How well do first-principles methods describe α-quartz SiO2?

### Formation energy
| source | value | notes |
|---|---|---|
| LDA | -3.132 eV/atom | calculated |
| BLYP | -2.883 eV/atom | calculated |
| r2SCAN+U | -3.12 eV/atom | calculated |
| PBEsol | -2.864 eV/atom | calculated |
| rVV10 | -2.897 eV/atom | calculated |
| SevenNet-0+D3(BJ) (machine-learned potential) | -2.869 eV/atom | calculated |
| r2SCAN0 | -3.1 eV/atom | calculated |
| PBEsol+D3 | -2.854 eV/atom | calculated |
| PBE | -2.774 eV/atom | calculated |
| r2SCAN | -3.022 eV/atom | calculated |
| HSE06 | -2.972 eV/atom | calculated |
| PBE0 | -2.928 eV/atom | calculated |
| r2SCAN+D3(BJ)-ATM | -3.039 eV/atom | calculated |
| LAK | -3.07 eV/atom | calculated |
| expt. | -910.94 kJ/mol, or -3.1471 eV/atom | formation enthalpy, alpha, 298 K |
| expt. | -911 kJ/mol, or -3.15 eV/atom | formation enthalpy, α-quartz, 298 K |
| expt. | -910.7 kJ/mol, or -3.146 eV/atom | formation enthalpy, alpha quartz, single crystal, 298.15 K |

### Thermal expansion at 300 K
| source | value | notes |
|---|---|---|
| PBEsol | 14.08 10⁻⁶/K | calculated |
| r2SCAN | 8.1 10⁻⁶/K | calculated |
| PET-OMAD-S (machine-learned potential) | 5.536 10⁻⁶/K | calculated |
| expt. | 13.2 10⁻⁶/K | quartz, polycrystal, 293 to 573 K |

### C33
| source | value | notes |
|---|---|---|
| PBE | 89.46 GPa | calculated |
| SevenNet-l3i5 (machine-learned potential) | 87.19 GPa | calculated |
| r2SCAN | 106.5 GPa | calculated |
| SevenNet-0 (machine-learned potential) | 96.77 GPa | calculated |
| non-SCC DFTB (tight binding) | 68.29 GPa | calculated |
| PET-OMAD-S (machine-learned potential) | 91.72 GPa | calculated |
| AM05 | 84.97 GPa | calculated |
| PBE+D3(BJ) | 104.6 GPa | calculated |
| PBEsol | 88.64 GPa | calculated |
| MACE-MPA-0 (machine-learned potential) | 93.13 GPa | calculated |
| Vashishta (force field) | 77.98 GPa | calculated |
| LDA | 126.1 GPa | calculated |
| rigid-ion Morse (force field) | 106.3 GPa | calculated |
| expt. | 106.1 GPa | quartz, single crystal |

### Cohesive energy
| source | value | notes |
|---|---|---|
| r2SCAN | 6.47 eV/atom | calculated |
| the RPA on formation and cohesion (on r2SCAN's orbitals) | 6.18 eV/atom | calculated |
| PBE | 6.38 eV/atom | calculated |
| the RPA on formation and cohesion (on PBEsol's orbitals) | 6.04 eV/atom | calculated |
| diffusion Monte Carlo on cohesion (with LDA's fixed nodes) | 6.52 eV/atom | calculated |
| AFQMC on cohesion (with the RPA's size correction) | 6.47 eV/atom | calculated |
| r2SCAN+rVV10 | 6.56 eV/atom | calculated |
| expt. | 6.3861 eV per atom | α-quartz, 0 K |

### C13
| source | value | notes |
|---|---|---|
| AM05 | 5.93 GPa | calculated |
| PBE | 13.79 GPa | calculated |
| MACE-MPA-0 (machine-learned potential) | 12.14 GPa | calculated |
| PET-OMAD-S (machine-learned potential) | 10.69 GPa | calculated |
| SevenNet-0 (machine-learned potential) | 13.55 GPa | calculated |
| SevenNet-l3i5 (machine-learned potential) | 8.17 GPa | calculated |
| PBE+D3(BJ) | 13.56 GPa | calculated |
| r2SCAN | 12.11 GPa | calculated |
| LDA | 25.58 GPa | calculated |
| PBEsol | 5.82 GPa | calculated |
| rigid-ion Morse (force field) | 11.79 GPa | calculated |
| Vashishta (force field) | 22.95 GPa | calculated |
| non-SCC DFTB (tight binding) | 0.59 GPa | calculated |
| expt. | 12 GPa | α quartz, single crystal |

### Grüneisen parameter at 300 K
| source | value | notes |
|---|---|---|
| PET-OMAD-S (machine-learned potential) | 0.286 | calculated |
| PBEsol | 0.665 | calculated |
| r2SCAN | 0.629 | calculated |
| expt. | 0.653 | quartz, from expansion, bulk sound velocity and Cp at atmospheric pressure |